DFT results

oxygen on Ni(111), after 30 L of O2 at 250 K was studied in kinetic Monte Carlo on the mean of r2SCAN and BEEF-vdW (remark: a bulk oxide is more stable), where its oxygen coverage equals 0.43 ML.

the Si⁴⁺–O–Si⁴⁺ diffusion path of antimony across site 1 (Si–O–Si = 119°) in a-SiO<sub>2</sub> structure A was studied in r2SCAN (CP2K, relaxed, arrangements: 3, test path: True), where its migration barrier equals 0.21 eV.